Calculated properties

## Pb3TeSeBr2 (space group P-1)
PBEsol results
E_form: -0.66 eV per atom

## Hf2ZrVN4 (space group R3m)
PBEsol results
E_form: -1.67 eV per atom

## Zr2Sn (space group P6_3/mmc)
r2SCAN results
E_form: -0.54 eV per atom

## Pt2ZnSi2 (space group C2/m)
LDA results
E_form: -0.49 eV per atom

## Pd5SnSe2 (space group I4/mmm), two-dimensional crystal, 1L
LDA results
remark: doubtful: it includes the strain energy of another functional's geometry
E_form: -0.38 eV per atom

## ScAu5 (space group C2/m)
r2SCAN results
remark: doubtful: it includes the strain energy of another functional's geometry
E_form: -0.42 eV per atom

## ordered Ba0.25Sr0.75AgAs0.5Sb0.5 (space group Cm)
MACE-MPA-0 (machine-learned potential) results
E_form: -0.77 eV per atom

## Ba2MgSeO6 (space group Fm-3m)
HSE06 results
E_form: -2.06 eV per atom

## TaW3Si8 (space group C2/m)
r2SCAN results
E_form: -0.32 eV per atom

## Mo2CoNi2Si4 (space group Imm2)
HSE06 results
E_form: -0.05 eV per atom

## Cu2GeSeS2 (space group Cc)
HSE06 results
E_form: -0.40 eV per atom

## HfZr3V3N7 (space group R3m)
SG4 results
remark: doubtful: it includes the strain energy of another functional's geometry
E_form: -1.48 eV per atom

## Rb2RuCl5Br (space group I4mm)
SevenNet-0 (machine-learned potential) results
E_form: -1.29 eV per atom

## Ir5RhSn8 (space group P1)
r2SCAN results
E_form: -0.23 eV per atom

## ordered TlBr0.8I0.2 (space group C2/m)
mBEEF results
remark: doubtful: it includes the strain energy of another functional's geometry
E_form: -0.99 eV per atom

## Fe2Co3Pt3Ni4 (space group P-1)
MACE-MPA-0 (machine-learned potential) results
E_form: -0.07 eV per atom

## Mo2C (space group Pnnm)
HSE06 results
remark: doubtful: it includes the strain energy of another functional's geometry
E_form: -0.14 eV per atom
measured: Mo2C (phase not stated): formation enthalpy = -10.9 kcal/mol (298 K)

## PbCdSnS3 (space group P3m1)
MS0 results
remark: doubtful: it includes the strain energy of another functional's geometry
E_form: -0.43 eV per atom

## Fr3K2AgSb2 (space group R-3m)
PET-MAD-S 1.6 (machine-learned potential) results
E_form: -0.49 eV per atom

## Ca2Pd5PtAl4 (space group Cmmm)
TPSS results
remark: doubtful: it includes the strain energy of another functional's geometry
E_form: -0.84 eV per atom

## NiPt3Ge2 (space group Pmc21)
PBEsol results
E_form: -0.33 eV per atom

## Pd3AgHg3 (space group C2/m)
PBEsol results
E_form: -0.17 eV per atom

## Bi2Sb4Se9 (space group P-1)
r2SCAN+D3(BJ) results
E_form: -0.33 eV per atom

## KF (space group Pm-3m)
r2SCAN results
E_form: -2.89 eV per atom
measured: KF (Fm-3m): formation enthalpy = -134.5 kcal/mol (from solid metal and gaseous halogen)